Computed values

When RbNaCO3 (P3m1) is calculated with HSE06@PBE, the computed direct gap Eg,dir is 4.722 eV.